## Hf2Ti3N5 (C2/m), +2.25% uniaxial strain along [001]
PET-OMat-S (machine-learned potential) results
energy difference ΔE with respect to the unstrained lattice: 5.230 meV/atom
uniaxial tensile stress (negative in compression): 7.068 GPa

## Pt4S4SeTe3 (R3m)
PET-MAD-S 1.6 (machine-learned potential) results
lowest q = 0 optical phonon frequency ν_opt (minus sign if imaginary): 71.44 1/cm

## SnSi4Ge5 (R3m), -0.8% uniaxial strain along [0001]
GFN1-xTB (tight binding) results
mean atomic volume: 23.9 Å3/atom

## SrSnS3 (Pnma), uniaxial [100] strain of +4.5%, laterally clamped
DFT-PBE results
directionally averaged hole effective mass (harmonic mean): 0.829 mₑ

## SrPbTi2O6 (P4/mmm), +1.2% (001) biaxial strain
DFT-r2SCAN results
mean atomic volume: 12.2 Å3/atom

## Sb4Ga3As7 (R3m)
SCAN results
theoretical energy gap: 0.00 eV

## HfSi2N4 (Pm), on the lattice of GeSi2N4
GLLB-SC results
theoretical energy gap: 4.17 eV

## NaLiH2 (P4/mmm), +1% (001) biaxial strain
DFT-PBEsol results
strain along the (001) plane normal: -0.433 %

## Ba2ZrTiO6 (P4/mmm)
SevenNet-l3i5 (machine-learned potential) results
mean atomic volume: 14.3 Å3/atom

## Al2Ga2PAs3 (R3m)
MACE-MPA-0 (machine-learned potential) results
formation enthalpy: -0.44 eV atom⁻¹

## In2SeS (Pmn21), -1.6% (001) biaxial strain
PBE+D3 results
directionally averaged hole effective mass (harmonic mean): 0.440 mₑ

## Zn2NI (P3m1)
vdW-DF-cx results
lowest q = 0 optical phonon frequency ν_opt (minus sign if imaginary): 35.06 1/cm

## Mg2Cd2Zn3S7 (R3m)
SevenNet-0+D3(BJ) (machine-learned potential) results
Hill-averaged shear modulus G_H: 21.58 GPa
VRH Young's modulus: 58.24 GPa
second-order elastic constant C11: 97.91 GPa
second-order elastic constant C12: 47.85 GPa
second-order elastic constant C13: 44.14 GPa
second-order elastic constant C33: 111.8 GPa

## TaAgCo2 (P4/mmm), on the lattice of TaRuCo2
DFT-r2SCAN results
theoretical energy gap: 0.00 eV

## Rb5AgTe3 (P-62m), at 2 GPa
DFT-PBEsol results
electron band mass: 0.23 mₑ

## Fe3Ni3Cd2C2 (P4mm)
DFT-PBE results
formation enthalpy: 0.07 eV atom⁻¹